Calculated properties

H-covered, 2×2-reconstructed GaP(001) surface, neutral N atom on P's site, a single H on every dimer, surface cell of 1.18 nm² by rev-vdW-DF2//r²SCAN+rVV10 (remark: r2SCAN+rVV10 missed its lab check) => segregation energy from the ninth atomic layer to the top atomic layer (a covered site) (negative if favourable) -0.41 eV, segregation energy from the ninth atomic layer to the top atomic layer (a threefold site next to one anion) (negative if favourable) -0.12 eV, segregation energy from the ninth atomic layer to the third atomic layer (negative if favourable) -0.56 eV, segregation energy from the ninth atomic layer to the fifth atomic layer (negative if favourable) -0.03 eV, segregation energy from the ninth atomic layer to the seventh atomic layer (negative if favourable) -0.13 eV